First-principles data

According to DFT-r2SCAN, FeInB2O6 (R-3) (remark: not the ground state; doubtful) has an electron effective mass of 3.31 m_e.

According to DFT-PBEsol, InPt2Mg (P4/mmm) (remark: doubtful) has a mean Fermi velocity of 9.521 10⁵ m/s.

At the DFT-r2SCAN level, CaGeP2 (I-42d) shows a formation energy of -0.6 eV/atom.

According to rVV10, CdAsBr (P2_1/m) has a density of states within about 0.4 eV of the Fermi level of 0.070 states/eV per atom and a highest zone-centre vibration of the computed cell of 250.2 cm⁻¹.

According to SOGGA11, In2SnGeBi2 (Pm) has a calculated band gap of 0.0 eV.

According to DFT-HSE06, Co3ZnGe2 (P6/mmm) has a magnetic moment of 0.6 μB/atom.

According to DFT-HSE06, Ge (P2_1/m) has a calculated smallest direct gap of 0.484 eV.

At the DFT-PBEsol level, Cs4CuAu2Ag (Pmm2) shows a density of states within about 0.4 eV of the Fermi level of 0.287 states/eV per atom, a shear modulus (Hill average) of 5.96 GPa, a Young's modulus (Hill average) of 15.49 GPa, a highest zone-centre vibration of the computed cell of 209.1 cm⁻¹, an energy of mixing from Cs4Au3Ag and Cs4Cu3Ag in the Pmm2 structure of -15.02 meV/atom and a Poisson's ratio (Hill average) of 0.300.

At the DFT-PBEsol level, thortveitite-type Sc2Ge2O7 shows a formation energy of -2.6 eV/atom.

According to PBEsol+D3(BJ), Cu4Ge2SeSTe4 (Cm) has a density of states within about 0.4 eV of the Fermi level of 0.307 states/eV per atom.

At the DFT-r2SCAN level, Al4S2TeSe3 (P1) shows a formation energy of -1.0 eV/atom.

According to DFT-PBEsol, Zn2Ag2Eu (I4/mmm) (remark: without LO-TO splitting) has a highest zone-center phonon of 207 cm-1.

At the DFT-r2SCAN level, AgZr6P2 (P-62m) shows a resistivity from phonons at 300 K (in the basal plane) of 124.4 μΩ cm, a resistivity from phonons at 300 K (along c) of 49.84 μΩ cm, an electron-phonon coupling constant λ of 0.643 and an electrons' mean free path at 300 K of 2.374 nm.

According to r2SCAN+D3(BJ), Te (Fmmm) has a density of states within about 0.4 eV of the Fermi level of 0.648 states/eV per atom.

According to DFT-r2SCAN, Na3K2H5 (C2/m) has a lattice constant a of 12.61 Å, a lattice constant b of 3.674 Å, a lattice constant c of 9.091 Å, a density of 1.460 g/cm³, a mean distance to the nearest neighbour of 2.406 Å and a β of the conventional cell of 124.7 °.

At the SG4 level, CaSrNCl (P-3m1) shows a calculated band gap of 2.0 eV.